DFT-PBEsol run on NiCa₇Ge (P6̄m2) finished: total magnetic moment per atom = 0.00 μB/atom
hybrid DFT (HSE06) run on scheelite-type BaWO4 (I41/a) finished: calculated smallest direct gap = 6.39 eV
DFT-PBEsol run on Ir₂HfLu (Fm3̄m) finished: total magnetic moment per atom = 0.00 μB/atom
r²SCAN+rVV10 run on PbTlTe₂Cl₂ (P2₁/m) finished: enthalpy of formation = -0.83 eV atom⁻¹
DFT-PBEsol run on filled skutterudite Fe₄LaP₁₂ finished: mean linear thermal expansion coefficient at 300 K (full QHA, PBEsol) = 7.2 ppm/°C, fraction of the positive thermal expansion canceled by negative-Grüneisen modes at 300 K (PBEsol) = 0.0 %
r²SCAN+rVV10 run on HfGeTe₃ (C2/m) finished: enthalpy of formation = -0.59 eV atom⁻¹
r²SCAN+rVV10 run on Cd₃LaRbSe₅ (P3m1) finished: atomic volume = 30.5 Å³ per atom
linear response in r²SCAN run on L12 Al₃Sc finished: electron-phonon coupling constant λ = 0.20
DFT-PBEsol run on LuNiSn4 (Cmcm) finished: atomic volume = 22.0 Å³ per atom
DFT (r2SCAN) run on LaBi2O4I (P4/mmm) finished: enthalpy of formation = -2.06 eV atom⁻¹
r²SCAN+rVV10 run on BaHg5Te (P4/nmm) finished: current spin polarization (I_maj − I_min)/(I_maj + I_min) = 0.0 %, r.m.s. velocity on the Fermi surface = 6.00 10⁵ m/s, minimum plasma frequency over all directions = 2.42 eV, resistivity–mean free path product = 52.7 10⁻¹⁶ Ω m², ρλ figure of merit along the optimum axis = 47.4 10⁻¹⁶ Ω m², ρλ figure of merit along the least favorable axis = 55.8 10⁻¹⁶ Ω m²
self-consistent phonons (a learned potential corrected by r²SCAN+rVV10, on DFT's structure as the potential relaxed it when warm) run on rock salt AgBr, temperature: 300 finished: SCPH lowest static phonon frequency of the superlattice at 300 K with an interatomic potential corrected to the r2SCAN level = 17 1/cm, static-limit frequency of the lowest-lying mode that doubles the unit cell, from SCPH at 300 K with a machine-learned potential corrected to the r2SCAN level = 26 1/cm, static frequency of the lowest-lying zone-centre optic mode at 300 K by SCPH with an interatomic potential corrected to the r2SCAN level = 80 1/cm, static frequency of the softest zone-centre optic mode, when that mode is polar, from SCPH at 300 K using an r²SCAN-corrected interatomic potential = 80 1/cm, lattice anharmonicity σ from SCPH at 300 K, structure optimised using a machine-learned force field corrected to r²SCAN with rVV10 dispersion = 0.46, F_vib(300 K, SCPH, r2SCAN-corrected MLIP) = -81.5 meV atom⁻¹
DFT (r2SCAN) run on AlKF₄ (Pnma) finished: enthalpy of formation = -3.64 eV atom⁻¹
r²SCAN+rVV10 run on Ir₃Te₅Se (P31m) finished: atomic volume = 23.6 Å³ per atom
r²SCAN+rVV10 run on AlGe₂HTe (P3m1) (remark: or more) finished: hole effective mass in the heaviest direction = 50 m_0
DFT (r2SCAN) run on CdMg₂Ca₂ (I4/mmm) finished: width of the photon-energy interval showing hyperbolic behaviour = 0.00 eV, metric chroma (C*) = 6, perceptual lightness L* = 91, color coordinate a* = -2, color coordinate b* = 6, smallest principal plasma frequency ħω_p = 5.55 eV
rev-vdW-DF2 run on AlI5 (P63/mcm) finished: total magnetic moment per atom = 0.00 μB/atom
DFT (r2SCAN) run on NiYbNaH₄ (I4mm) finished: mass density = 6.09 g/cm3, signed distance to the hull of all other phases (positive above) = 122 meV atom⁻¹, atomisation energy per atom = 2.80 eV atom⁻¹, DOS(EF) = 0.32 per eV per atom
DFT (r2SCAN) run on CuTh₂P₃O₁₂ (C2/c) finished: r2SCAN Boltzmann-transport lattice thermal conductivity κl along the best-conducting direction at 300 K = 1.49 W m⁻¹ K⁻¹, Λ50 at 300 K (phonon BTE, r2SCAN) = 4.0 nm, directionally averaged lattice thermal conductivity κl at 300 K for a monoisotopic composition (Peierls–Boltzmann equation, r2SCAN) = 1.36 W m⁻¹ K⁻¹, four-phonon contribution to the total scattering rate of heat-carrying phonons at 300 K (BTE, r2SCAN) = 28 %
r²SCAN+rVV10 run on Zn3Al2Sb2Te3 (P1) finished: atomic volume = 28.6 Å³ per atom
G0W0 with spin-orbit coupling run on KBr₃ (Pnnm) finished: calculated electronic band gap = 4.49 eV
DFT (r2SCAN) run on beta-SnPdYb finished: mass density = 10.01 g/cm3, signed distance to the hull of all other phases (positive above) = -79 meV atom⁻¹, atomisation energy per atom = 4.02 eV atom⁻¹, DOS(EF) = 0.91 per eV per atom
DFT (r2SCAN) run on RuCoBaAs₂ (I4̄m2) finished: mass density = 7.24 g/cm3, signed distance to the hull of all other phases (positive above) = 13 meV atom⁻¹, atomisation energy per atom = 4.47 eV atom⁻¹, DOS(EF) = 0.44 per eV per atom
r²SCAN, for the best-conducting or the mean polarisation run on GaZn₄Cu₅ (P4/nmm) finished: first plasmon energy Ep (best-conducting or mean polarisation) = 14.07 eV
DFT (r2SCAN) run on KNO₃ (C2/c) finished: calculated electronic band gap = 3.66 eV
G0W0 with spin-orbit coupling run on Cs₂I₅Br (Cm) finished: calculated electronic band gap = 3.10 eV
derived from perturbation theory for the dielectric response (r²SCAN) run on K5HfTe3Cl3 (P21/m) finished: max. principal BEC of Hf = 10.84 e, largest principal refractive index = 2.85
hybrid DFT (HSE06) run on 2H-CuAlO2 (P63/mmc) finished: enthalpy of formation = -2.19 eV atom⁻¹
DFT (r2SCAN) run on CoAcN₃ (C2/m) finished: wave-like tunneling fraction of the lattice thermal conductivity at 300 K from the Boltzmann transport equation with r2SCAN = 6 %, max-to-min anisotropy ratio of the phonon thermal conductivity at 300 K from r²SCAN BTE calculations = 2.12, lattice thermal conductivity along the least conductive direction at 300 K (BTE, r2SCAN) = 1.77 W m⁻¹ K⁻¹, mean relative phonon linewidth at 300 K (BTE, r2SCAN) = 3.2 %, r2SCAN Boltzmann-transport lattice thermal conductivity κl along the best-conducting direction at 300 K = 3.76 W m⁻¹ K⁻¹, Λ50 at 300 K (phonon BTE, r2SCAN) = 24.6 nm
DFT (r2SCAN) run on MoZnO₄ (Fd3̄m) finished: electron effective mass for density of states calculations = 21.97 m_0, electron effective mass in the lightest direction = 4.21 m_0, m*e along the heaviest axis = 4.21 m_0, energy separation to the next conduction band at the CBM = 0.09 eV, valence-band DOS effective mass = 10.17 m_0, effective hole mass mh* along the direction of smallest mass = 2.29 m_0
r²SCAN+rVV10 run on Mn4SeS3 (P4/mmm) finished: enthalpy of formation = -1.03 eV atom⁻¹
DFT (r2SCAN) run on RhTc₂ (Cmcm) finished: enthalpy of formation = -0.16 eV atom⁻¹